Sc2HfIn (P4/mmm), (110) surface, 9.2 Å film; DFT (r2SCAN); workfunction 3.71 eV
Rh6Zn5B (Immm), (001) surface, 12.2 Å film; DFT-PBEsol; workfunction 4.76 eV
NbFeGe (Pnma, #62), (100)-oriented surface, film thickness 12.5 Å; HSE03; workfunction 4.90 eV
Hf4Ru5Sn (P4/mmm, #123), (110)-oriented surface, film thickness 9.1 Å; DFT (r2SCAN); workfunction 4.43 eV
Ca9In4 (I4/m, #87), (101)-oriented surface, film thickness 9.8 Å; DFT (r2SCAN); workfunction 2.58 eV
Sc4HfN5 (Immm), (010) surface, 6.7 Å film; DFT (r2SCAN) (remark: doubtful); workfunction 2.15 eV
Sc3Ga2N5, thin (001)-oriented layer, ≈8-Å-thick layer, film plane {110} in the underlying cubic frame, outermost N exchanged for P; HISS+SOC (remark: doubtful: this k-mesh is coarse for a metal); workfunction 4.40 eV
Pb4GeTe5 (R-3m), (11-20) surface, 6.7 Å film; DFT-PBEsol (remark: doubtful); workfunction 4.43 eV
Zr4NiGe (I422), (100) surface, 13.0 Å film; MS1; workfunction 2.91 eV
YScRuAg (P4mm), (110) surface, 7.0 Å film; r²SCAN+rVV10; workfunction 3.75 eV
MnAuAg (I4mm, #107), (100)-oriented surface, film thickness 8.3 Å; WC; workfunction 4.24 eV
BaMgAu (P4/nmm, #129), (101)-oriented surface, film thickness 11.9 Å; WC; workfunction 3.33 eV
In5Se (Cm, #8), (010)-oriented surface, film thickness 7.7 Å; DFT (LDA) (remark: doubtful: the cells may differ in a second way, such as a distortion that only some of them made, so their differences needn't come from the stated change); workfunction 4.16 eV
ScRhAu2 (I4/mmm, #139), (100)-oriented surface, film thickness 9.7 Å; HSE12; workfunction 4.29 eV
Zr2TaSi2 (P4/mbm, #127), (100)-oriented surface, film thickness 6.8 Å; hybrid DFT (HSE06); workfunction 3.68 eV
Ge9C (Cm, #8), (010)-oriented surface, film thickness 3.9 Å; DFT (r2SCAN); workfunction 4.60 eV
Ti5VRh6 (Immm, #71), (001)-oriented surface, film thickness 12.1 Å; hybrid DFT (HSE06); workfunction 4.31 eV
TiPdP (Pnma), (001) surface, 3.6 Å film; MS-B86bl; workfunction 3.19 eV
CaMgCu (Pbcm, #57), (100)-oriented surface, film thickness 11.4 Å; HSEsol; workfunction 2.87 eV
Y2Pt4InAl (P-3m1), (10-10) surface, 11.5 Å film; WC; workfunction 3.44 eV
Sc4Zn3Si (R-3m, #166), (10-10)-oriented surface, film thickness 5.4 Å; hybrid DFT (HSE06); workfunction 3.39 eV
BaAg2BiAs (P4/nmm, #129), (100)-oriented surface, film thickness 7.0 Å; DFT-PBEsol; workfunction 4.15 eV
Cu2Sn3 (P63/mmc, #194), (0001)-oriented surface, film thickness 18.8 Å; hybrid DFT (HSE06); workfunction 4.33 eV
ScZr4Co5 (P4/mmm, #123), (110)-oriented surface, film thickness 8.9 Å; DFT-PBEsol; workfunction 3.85 eV